DFT results

crystal & theory & remark & standard deviation over sites of the lowest single-hop barrier for Cl migration, charge -1 [eV] \\
\hline
Cl at an interstitial site in amorphous InGaZnO$_4$ formed by cooling at 3 K/ps & DD-PBE0 & a learned potential made the glass; not checked against measurements; a lower hop is often missed; one hop doesn't show how mobile it is & 0.50 \\